In2AlGaS6 in R3 was studied in PBEsol, where its effective mass of electrons equals 0.11 m_e.

ordered W₀.₅Mo₀.₅Se₀.₇₅Te₁.₂₅ in P3m1 (+2.25% shear strain between [1-100] and [0001]) was studied in rev-vdW-DF2 (remark: doubtful), where its effective mass of electrons equals 0.57 m_e.

K₂LiBiCl₆ in P4/mmm was studied in PBEsol+D3(BJ), where its effective mass of electrons equals 0.20 m_e.

Within PBE, TiSi₃C₄ in P3m1 is found to have an effective mass of electrons of 0.99 m_e.

Ga₂B₃P₅ in Imm2 (-2.4% uniaxial strain along [001]) was studied in PBE, where its effective mass of electrons equals 0.30 m_e.

KScHf2O6 in Amm2 was studied in PBEsol (remark: doubtful), where its effective mass of electrons equals 2.00 m_e.

Within GLLB-SC, ordered Mg₀.₅Cd₀.₅S₀.₅Se₀.₅ in P3m1 (+3.6% uniaxial strain along [11-20], other dimensions held) is found to have an effective mass of electrons of 0.21 m_e.

ordered Ga₀.₇₅Al₀.₂₅P₀.₇₅As₀.₂₅ in Cm (+3% biaxial strain in the (001) plane, other dimensions held) was studied in PBE, where its effective mass of electrons equals 0.08 m_e.

Within PBEsol, InGa3Al2N6 in P3m1 (-2.25% biaxial strain in the (0001) plane, other dimensions held) is found to have an effective mass of electrons of 0.23 m_e.

Within MS2, ZrTi2SnO8 in Imm2 is found to have an effective mass of electrons of 0.78 m_e.

ordered MoS₀.₂₅Se₁.₇₅ in Cm (at 1 GPa) was studied in GFN1-xTB (tight binding), where its effective mass of electrons equals 0.93 m_e.

A sheet of InTe (+2% biaxial strain in its plane) was studied in PBE, where its effective mass of electrons equals 0.14 m_e.

Within PBE, ZnSiO₃ (zinc metasilicate) in Ibam (+2.4% uniaxial strain along [001]) is found to have an effective mass of electrons of 0.45 m_e.

Zr₃Ge₃N₈ in Imm2 was studied in PBEsol, where its effective mass of electrons equals 0.26 m_e.

Sc4GaN5 in R-3m (on the lattice of Sc4InN5) was studied in r²SCAN, where its effective mass of electrons equals 0.37 m_e.

Within PBEsol, Na₂SeO in P31m is found to have an effective mass of electrons of 0.41 m_e.

SrAl₂ZrO₆ in I4̄2m was studied in r²SCAN, where its effective mass of electrons equals 1.22 m_e.

ordered In₀.₂₅Ga₀.₇₅N in P3m1 (-3% uniaxial strain along [0001]) was studied in PBE+D3(BJ), where its effective mass of electrons equals 0.13 m_e.

KAgCl₂ (potassium dichloroargentate(I)) in P3̄m1 (on the lattice of RbAgCl2) was studied in PBEsol, where its effective mass of electrons equals 0.37 m_e.

AlB₃N₄ in Pm (-1% uniaxial strain along [100]) was studied in GLLB-SC, where its effective mass of electrons equals 0.68 m_e.

Within LAK, Cd₂TiSnO₆ in R3 is found to have an effective mass of electrons of 0.37 m_e.

HfO₂ (hafnium(IV) oxide) in Pca2₁ (+2% biaxial strain in the (001) plane, other dimensions held) was studied in PBEsol, where its effective mass of electrons equals 1.87 m_e.

Within PBEsol, ordered Sc₀.₃₇₅In₀.₂₅Al₀.₃₇₅N in C2/m (+2.25% shear strain between [100] and [010]) (remark: doubtful: the differences between the cells may be largely numerical noise or rounding) is found to have an effective mass of electrons of 0.53 m_e.

Within r²SCAN, Ba2ZrSnO6 in P4/mmm is found to have an effective mass of electrons of 0.32 m_e.